Calculated properties

formula & space group & case & theory & result \\
\hline
ordered Mg$_{0.2}$Zn$_{0.8}$S & I-4 & wavelength: 248, thickness: 2000, diameter: 50, bias: 3, gap: HSE06, bands: semilocal & a photodiode's simulation (drift-diffusion, with HSE06's gap and AMSET on r2SCAN's bands) & photodetector bandwidth 11.33 GHz; quantum efficiency at a wavelength of 248 nm 100 %; bandwidth-efficiency product 11.33 GHz; saturation photocurrent per unit area 552.3 A/cm² \\
Cu$_{2}$Dy$_{2}$Ge$_{3}$ & Cmcm & - & r²SCAN & average volume per atom 18 Å³/atom \\